First-principles data

bixbyite In2O3 in Ia-3, Cr on In's site, charge +1, spin 1, on the In site with 6 O at a mean 2.19 Å, about C2 symmetry, nucleus: Cr with 6 O at 1.90 to 2.12 Å, part of the defect and with the most spin by hybrid DFT (HSE06) (remark: transition-metal guests' couplings missed their lab check; the orbital term is left out, and may be large) -> isotropic ⁵³Cr hyperfine coupling constant 27.7 MHz, b(⁵³Cr) (hyperfine convention A∥ = a_iso + 2b) -7.16 MHz
4H-silicon carbide in P63mc, Cr_Si center, 4H polytype, charge -1, spin 3/2, on the quasi-cubic site of Si, about Cs symmetry, nucleus: Cr with 4 C at 2.00 to 2.03 Å, part of the defect and with the most spin by r2SCAN on HSE06 geometries (remark: transition-metal guests' couplings missed their lab check; the orbital term is left out, and may be large; in a test radical the isotropic part was over 25% off the all-electron value) -> isotropic ⁵³Cr hyperfine coupling constant 9.22 MHz, b(⁵³Cr) (hyperfine convention A∥ = a_iso + 2b) -4.16 MHz